Calculated properties

amorphous In-Ga-Zn oxide (In:Ga:Zn = 10:1:1), O atom (bonded to 3 In; 2.99 Å from the defect) at an O vacancy (charge +2; the missing O was bonded to 3 In; nearest metals In at 1.7 Å, In at 2.3 Å, In at 2.4 Å, In at 3.1 Å and In at 3.3 Å) | LAK on r²SCAN geometries (remark: such values missed their lab check; a learned potential made the glass; includes a lasting rearrangement of the glass) | NQCC C_Q for ¹⁷O: 3.38 MHz
amorphous multicomponent oxide with In, Ga and Zn cations in a mole ratio of 2:3:1, O atom (bonded to 3 Ga at 1.87 to 1.99 Å), undefected host, quenched structure no. 2 | HSE06 on r²SCAN geometries (remark: such values missed their lab check; a learned potential made the glass) | NQCC C_Q for ¹⁷O: 5.77 MHz